Simulation summary

Crystal  Space group  Functional  Remark  Formation energy [eV/atom]
zirconium titanium niobium nitride (ZrTi2Nb2N5)  Imm2  LDA  doubtful: it includes the strain energy of another functional's geometry  -1.8
GeHfO4  P321  PBEsol  -  -2.3
Ru6GeSi  P4/mmm  r2SCAN+rVV10  doubtful: it includes the strain energy of another functional's geometry  0.1
B5AlN5P  P3m1  LDA  -  -1.0
beryllium lanthanum phosphide (Be3La2P4)  P-6m2  PET-MAD-S 1.6 (machine-learned potential)  -  -0.8
SnGe5C2  P3m1  r2SCAN  doubtful: it includes the strain energy of another functional's geometry  1.1
niobium molybdenum arsenide (NbMo3As4)  Pm  PET-MAD-S 1.6 (machine-learned potential)  -  -0.4
Ir3Se8  R-3  PBE  -  -0.3